Compound; System; Method; Remark; Vacuum level (VL) offset of the +P face with respect to the −P face [eV]
a free-standing (111) film of 5 cation layers cut from polar orthorhombic (Pca21) ZrO2; polar axis c, with 1 HF taken up on each face per 46 Å² cell; PBEsol on r2SCAN+rVV10 geometries; "not checked against measurements; it may have no barrier to the lower form; sensitive to the arrangement of H; only metastable"; -1.34